Computed values

Q: What does SCAN give for Zn2CaP2 (No. 164) (+2% biaxial strain in the (0001) plane)?
A: The average electron effective mass is 0.32 m_0.

Task: estimate the DFT-LDA result for bromine trifluoride (BrF3) (No. 36) (+3% uniaxial strain along [001]).
Answer: average electron effective mass 1.51 m_0